Computed values

Calculations on the reactant complex (RC) for the ligand-exchange reaction MoO2Br2 + In(CH3)3 → MoO2(CH3)Br + In(CH3)2Br in the gas phase (singlet state) with ωB97M-V//ωB97X-D3(BJ) (remark: not checked against measurements) yield a relative enthalpy ΔH at 298 K (isolated reactants taken as zero) of -25.7 kJ/mol.

Calculations on the reactant complex of the gas-phase abstraction Rh(MeCp)(chd) + Br → Rh(cyclo[C(CH2)CHCHCHCH])(chd) + HBr (doublet; chd: 1,3-cyclohexadiene) with PW6B95-D3(BJ)//ωB97X-D3(BJ) (remark: not checked against measurements) yield a relative enthalpy ΔH at 298 K (isolated reactants taken as zero) of -107.4 kJ/mol.

Calculations on the reactant complex of the gas-phase oxidative addition Ir(hfac)(CO) + SiH2Cl2 → IrH(SiHCl2)(hfac)(CO) (singlet; hfac: hexafluoroacetylacetonate) with ωB97M-V//ωB97X-D3(BJ) (remark: not checked against measurements) yield a relative enthalpy ΔH at 298 K (isolated reactants taken as zero) of -124.8 kJ/mol.

With ωB97M-V//ωB97X-D3(BJ), we obtain for an intermediate of the gas-phase protolysis ScCp3 + N2H4 → Sc(NH2NH)Cp2 + CpH (singlet, whose only reacting bonds are the old H-N and the new Sc-N) (remark: not checked against measurements) a relative enthalpy ΔH at 298 K (isolated reactants taken as zero) of -23.0 kJ/mol.

Calculations on the reactant complex of the gas-phase protolysis W((CH3)3CN)2(N(CH3)2)2 + CH3OH → W((CH3)3CN)2(N(CH3)2)(CH3O) + HN(CH3)2 (singlet state) with r2SCAN-D4//ωB97X-D3(BJ) (remark: not checked against measurements) yield a relative enthalpy ΔH at 298 K (isolated reactants taken as zero) of -28.1 kJ/mol.

Calculations on the product complex of the gas-phase protolysis Hf(N(CH3)2)3Cp + HI → Hf(N(CH3)2)2CpI + HN(CH3)2 (singlet state) with r2SCAN-D4//ωB97X-D3(BJ) (remark: not checked against measurements) yield a relative enthalpy ΔH at 298 K (isolated reactants taken as zero) of -133.5 kJ/mol.

Calculations on the reactant complex (RC) for the ligand-exchange reaction Ti(CH3)Cl3 + Al(C2H5)3 → Ti(C2H5)Cl3 + Al(C2H5)2(CH3) in the gas phase (singlet state) with r2SCAN-D4//ωB97X-D3(BJ) (remark: not checked against measurements) yield a relative enthalpy ΔH at 298 K (isolated reactants taken as zero) of -27.2 kJ/mol.

With r2SCAN-D4//ωB97X-D3(BJ), we obtain for the product complex of the gas-phase abstraction NbH3Cp2 + Cl → NbH2Cp2 + HCl (spin multiplicity 2) (remark: not checked against measurements) a relative enthalpy ΔH at 298 K (isolated reactants taken as zero) of -212.5 kJ/mol.

With PW6B95-D3(BJ)//ωB97X-D3(BJ), we obtain for the pre-reaction complex of the gas-phase protolysis IrF6 + PH3 → Ir(PH2)F5 + HF (spin-3/2 state) (remark: not checked against measurements; strong spin-orbit coupling is left out) a relative enthalpy ΔH at 298 K (isolated reactants taken as zero) of -57.8 kJ/mol.

With r2SCAN-D4//ωB97X-D3(BJ), we obtain for the product complex of the gas-phase ligand exchange Ni(tmeda)Cl2 + SiH2I2 → Ni(tmeda)ClI + SiH2ClI (triplet; tmeda: tetramethylethylenediamine) (remark: not checked against measurements) a relative enthalpy ΔH at 298 K (isolated reactants taken as zero) of -47.2 kJ/mol.

Calculations on an intermediate of the gas-phase ligand exchange Mo(CH2CHCH2)Cp(CO)2 + SiH3N(CH3)2 → Mo(N(CH3)2)Cp(CO)2 + SiH3CH2CHCH2 (singlet state, off-pathway, with both old and new bonds present) with PW6B95-D3(BJ)//ωB97X-D3(BJ) (remark: not checked against measurements) yield a relative enthalpy ΔH at 298 K (isolated reactants taken as zero) of 126.2 kJ/mol.

With r2SCAN-D4//ωB97X-D3(BJ), we obtain for the product complex of the gas-phase abstraction Mo(PhMe)2 + OH → Mo(cyclo[C(CH2)CHCHCHCHCH])(PhMe) + H2O (spin multiplicity 2) (remark: not checked against measurements) a relative enthalpy ΔH at 298 K (isolated reactants taken as zero) of -161.4 kJ/mol.

Calculations on the product complex of the gas-phase ligand exchange Rh(C2H4)2(acac) + GeH4 → RhH(C2H4)2 + GeH3OC(CH3)(CHC(CH3)(O)) (singlet; acac: acetylacetonate) with r2SCAN-D4//ωB97X-D3(BJ) (remark: not checked against measurements) yield a relative enthalpy ΔH at 298 K (isolated reactants taken as zero) of 81.5 kJ/mol.

With ωB97M-V//ωB97X-D3(BJ), we obtain for the product complex for the gas-phase ligand-exchange reaction TiF4 + SnCl4 → TiClF3 + SnCl3F (singlet state) (remark: not checked against measurements) a relative enthalpy ΔH at 298 K (isolated reactants taken as zero) of 22.2 kJ/mol.

With PW6B95-D3(BJ)//ωB97X-D3(BJ), we obtain for the product complex for the gas-phase ligand-exchange reaction InCl3 + SiH2I2 → InCl2I + SiH2ClI (singlet state) (remark: not checked against measurements) a relative enthalpy ΔH at 298 K (isolated reactants taken as zero) of -82.1 kJ/mol.

Calculations on the reactant complex of the gas-phase ligand exchange Ti(CH3)Cl3 + Al(N(CH3)2)3 → Ti(N(CH3)2)(CH3)Cl2 + Al(N(CH3)2)2Cl (singlet state) with PW6B95-D3(BJ)//ωB97X-D3(BJ) (remark: not checked against measurements) yield a relative enthalpy ΔH at 298 K (isolated reactants taken as zero) of -84.8 kJ/mol.

With PW6B95-D3(BJ)//ωB97X-D3(BJ), we obtain for the product complex for the gas-phase ligand-exchange reaction HfF4 + SiH2I2 → HfF3I + SiH2FI (singlet state) (remark: not checked against measurements) a relative enthalpy ΔH at 298 K (isolated reactants taken as zero) of -51.8 kJ/mol.

Calculations on the reactant complex of the gas-phase oxidative addition Ru(CH3)Cp(CO) + CH3OH → RuH(CH3O)(CH3)Cp(CO) (singlet state) with r2SCAN-D4//ωB97X-D3(BJ) (remark: not checked against measurements) yield a relative enthalpy ΔH at 298 K (isolated reactants taken as zero) of -77.4 kJ/mol.

With ωB97M-V//ωB97X-D3(BJ), we obtain for the reactant complex of the gas-phase abstraction Cu(P(CH3)3)(acac) + H → Cu(P(CH2)(CH3)2)(acac) + H2 (doublet; acac: acetylacetonate) (remark: not checked against measurements) a relative enthalpy ΔH at 298 K (isolated reactants taken as zero) of -96.4 kJ/mol.

With ωB97M-V//ωB97X-D3(BJ), we obtain for the product complex of the gas-phase protolysis Ti(N(CH3)2)2Cl2 + CH3OH → Ti(N(CH3)2)(CH3O)Cl2 + HN(CH3)2 (singlet state) (remark: not checked against measurements) a relative enthalpy ΔH at 298 K (isolated reactants taken as zero) of -116.1 kJ/mol.

With PBE0-D3(BJ)//ωB97X-D3(BJ), we obtain for the reactant complex (RC) for the ligand-exchange reaction SiH3I + AlH3 → SiH4 + AlH2I in the gas phase (singlet state) (remark: not checked against measurements) a relative enthalpy ΔH at 298 K (isolated reactants taken as zero) of -38.7 kJ/mol.

With PW6B95-D3(BJ)//ωB97X-D3(BJ), we obtain for the product complex for the gas-phase ligand-exchange reaction InHCl2 + SiH4 → InH2Cl + SiH3Cl (singlet state) (remark: not checked against measurements) a relative enthalpy ΔH at 298 K (isolated reactants taken as zero) of -6.1 kJ/mol.

With PW6B95-D3(BJ)//ωB97X-D3(BJ), we obtain for the reactant complex of the gas-phase oxidative addition Rh(acac) + H2S → RhH(acac)(SH) (triplet; acac: acetylacetonate) (remark: not checked against measurements; a ground state's spin is unsure) a relative enthalpy ΔH at 298 K (isolated reactants taken as zero) of -99.2 kJ/mol.

Calculations on the reactant complex of the gas-phase ligand exchange SiH2I2 + Al(CH3)2Cl → SiHClI2 + AlH(CH3)2 (singlet) with ωB97M-V//ωB97X-D3(BJ) (remark: not checked against measurements) yield a relative enthalpy ΔH at 298 K (isolated reactants taken as zero) of -31.8 kJ/mol.